Within r2SCAN+rVV10, Y4AsTeSe2 (space group P2/m) is found to have a plasma frequency of 3.93 eV, a root mean square (RMS) electron velocity on the Fermi surface of 6.27 ×10⁵ m/s, an electrical resistivity times electron MFP of 21.2 ×10⁻¹⁶ Ω m², a minimum plasma frequency of 3.24 eV, a largest principal value of ω_p of 4.25 eV and a ρλ along the most favorable axis of 18.4 ×10⁻¹⁶ Ω m². BaSrIn2Sn2 (space group P6_3/mmc) was studied in r2SCAN, where its ε′(633 nm) equals 11 and its imaginary permittivity ε″ at 633 nm equals 21. Within r2SCAN+rVV10, C17H14ClCuN5O2 (space group P-1) is found to have a site-resolved magnetic moment (Cu) of 0.64 Bohr magnetons and a site-resolved magnetic moment (Cl) of 0.09 Bohr magnetons. Within r2SCAN+rVV10, C8H7BrO2 (space group P21) is found to have an energy above the hull (EAH) of 235 meV/atom, a cohesive energy of 4.95 eV atom⁻¹ and a theoretical density of 1.94 g cm⁻³. Within r2SCAN, La2Co7 (space group P63/mmc) is found to have a formation energy from the elements of 0.07 eV atom⁻¹. Within r2SCAN+rVV10, Ba2Sr4As3F2 (space group I4/mmm) is found to have a minimum strontium–fluorine bond distance d_min of 2.51 Å, a minimum barium–fluorine bond distance d_min of 2.76 Å, a minimum strontium–arsenic bond distance d_min of 3.17 Å and a minimum barium–arsenic bond distance d_min of 3.31 Å. Within r2SCAN, MgNiAl4 (space group Cmcm) is found to have a hyperbolic window width of 0.00 eV and a ⟨ε_2^inter⟩ (800–2500 nm) of 55. Within r2SCAN+U, RbNa2UCl6 (space group R3) is found to have a net magnetization of 0.30 μB/atom. Within r2SCAN, SrPd2In3 (space group Cmcm) is found to have a volume-normalized absorption cross section of a small nanosphere in water (400–700 nm) of 21 μm²/μm³ and a volume-normalized absorption cross section of a small nanosphere in water (700–1350 nm) of 6.1 μm²/μm³. Within r2SCAN + SOC, Tl2H2S (space group C2/m) is found to have a r2SCAN band gap with spin-orbit coupling of 1.21 eV. Within r2SCAN, Mg3PdZn2 (space group Cmmm) is found to have a minimum magnesium–palladium bond distance d_min of 2.73 Å and a minimum magnesium–zinc bond distance d_min of 2.79 Å. Within r2SCAN, beryllium (Be) (space group P6_3/mmc) is found to have a modulus of rigidity of 168 GPa, an E-modulus of 348 GPa, a Poisson's ratio σ of 0.04, a theoretical density of 1.89 g cm⁻³, a bulk modulus −V(∂P/∂V) of 125 GPa and an elastic anisotropy (universal index) of 0.05. Experiment gives Be (P63/mmc) a shear modulus of 151 GPa (polycrystal, 298 K), a Young's modulus of 300 GPa (hcp), a Poisson's ratio of 0.08, a density of 1850 kg/m³ (at STP) and a bulk modulus of 115.7 GPa (hexagonal, single crystal, 200 K, Reuss value from single-crystal elastic constants). Within r2SCAN, CaMn3P2 (space group C2/m) is found to have an elastic stiffness constant C44 of 42.8 GPa, an elastic stiffness constant C55 of 22.7 GPa, an elastic stiffness constant C66 of 53.8 GPa, an elastic stiffness constant C15 of 11.9 GPa, an elastic stiffness constant C25 of 10.4 GPa and an elastic stiffness constant C35 of 22.8 GPa. Within HSE06, LiZnGaF6 (space group P4_2nm) is found to have a calculated E_gap of 7.48 eV. Within r2SCAN+rVV10, C10H12O4S (space group P2_1) is found to have an elastic stiffness constant C44 of 8.8 GPa, an elastic stiffness constant C55 of 6.9 GPa, an elastic stiffness constant C66 of 8.3 GPa, an elastic stiffness constant C15 of 2.9 GPa, an elastic stiffness constant C25 of -1.0 GPa and an elastic stiffness constant C35 of 2.3 GPa. C14 ZrFe2 (space group P6_3/mmc) was studied in r2SCAN, where its nearest-neighbour spacing d(Fe–Fe) equals 2.51 Å and its minimum zirconium–iron bond distance d_min equals 2.93 Å. Pb2ZrF8 (space group Pnma) was studied in r2SCAN, where its hole eff. mass (b direction) equals 2.6 m0, its m*_h,∥c equals 3.1 m0 and its effective hole mass parallel to a equals 14 m0. Bi10Mo3O24 (space group C2) was studied in r2SCAN, where its elastic stiffness constant C44 equals 35.1 GPa, its elastic stiffness constant C55 equals 30.2 GPa, its elastic stiffness constant C66 equals 29.2 GPa, its elastic stiffness constant C15 equals 10.2 GPa, its elastic stiffness constant C25 equals -3.6 GPa and its elastic stiffness constant C35 equals 1.6 GPa. Within r2SCAN, MgPd2Ga (space group Cmcm) is found to have a Pd NQCC (absolute value) of 19.1 MHz, a highest-frequency Pd NQR line of 5.56 MHz, an EFG V_zz (Ga) of 1.25 ×10²¹ V/m², an asymmetry parameter η of the Ga EFG tensor of 0.44, a Ga NQCC (absolute value) of 5.17 MHz and a highest-frequency Ga NQR line of 2.67 MHz. C12H14CoN4O5Se2 (space group P-1) was studied in r2SCAN+rVV10, where its modulus of rigidity equals 6.5 GPa, its E-modulus equals 17.6 GPa, its Poisson's ratio σ equals 0.35, its theoretical density equals 2.10 g cm⁻³, its bulk modulus −V(∂P/∂V) equals 15.4 GPa and its elastic anisotropy (universal index) equals 5.8. Rb3PaGe2Te6 (space group C2/m) was studied in r2SCAN+rVV10, where its calculated E_gap equals 1.17 eV. YbCdSn (space group P-62m) was studied in r2SCAN, where its modulus of rigidity equals 30.9 GPa, its E-modulus equals 77.5 GPa, its Poisson's ratio σ equals 0.26, its theoretical density equals 8.70 g cm⁻³, its bulk modulus −V(∂P/∂V) equals 52.8 GPa and its elastic anisotropy (universal index) equals 0.12. Within HSE06, RbCr3S3 (space group P6_3/m) is found to have a calculated E_gap of 1.87 eV. Within r2SCAN, Sc2Mg (space group Cmcm) is found to have a minimum scandium–magnesium bond distance d_min of 3.17 Å. La2Ir4Ge3Sb (space group P-4m2) was studied in r2SCAN, where its Sb NQCC (absolute value) equals 174 MHz and its highest-frequency Sb NQR line equals 52.2 MHz. HfZrRh (space group Cmcm) was studied in r2SCAN, where its number of interstitial electrons per formula unit equals 0.19. ZrNb7 (space group R-3m) was studied in r2SCAN, where its DOS(E_F) equals 1.56 per eV per atom. Within r2SCAN, Y2NiSi3 (space group P6/mmm) is found to have an Y 4d orbital occupancy per atom of 2.2, an occupied Y 4d band centre relative to E_F of -2.62 eV, a Ni 3d orbital occupancy per atom of 8.9, an occupied Ni 3d band centre relative to E_F of -2.22 eV, a Si 3p orbital occupancy per atom of 3.0 and an occupied Si 3p band centre relative to E_F of -3.55 eV. Mg3[BPO4(OH)3]2·6H2O (space group P-1) was studied in r2SCAN+rVV10, where its hole effective mass along a direction 26° from [1−11] equals 13 m0, its hole effective mass along a direction 12° from [1−1−1] equals 16 m0 and its hole effective mass along a direction 12° from [110] equals 20 m0. Sc8As3Te4S (space group R-3m) was studied in r2SCAN, where its mean atoms-in-molecules (AIM) basin volume for Sc equals 11.8 Å³, its mean atoms-in-molecules (AIM) basin volume for As equals 30.9 Å³, its mean atoms-in-molecules (AIM) basin volume for Te equals 36.7 Å³ and its mean atoms-in-molecules (AIM) basin volume for S equals 27.1 Å³. Within r2SCAN, LaCuS2 (space group Pnma) is found to have a mean atoms-in-molecules (AIM) basin volume for La of 21.4 Å³, a mean atoms-in-molecules (AIM) basin volume for Cu of 13.9 Å³ and a mean atoms-in-molecules (AIM) basin volume for S of 29.1 Å³. C19H15N3O (space group P-1) was studied in r2SCAN+rVV10, where its minimum carbon–hydrogen bond distance d_min equals 1.08 Å, its minimum carbon–nitrogen bond distance d_min equals 1.15 Å, its minimum carbon–oxygen bond distance d_min equals 1.35 Å and its nearest-neighbour spacing d(C–C) equals 1.39 Å.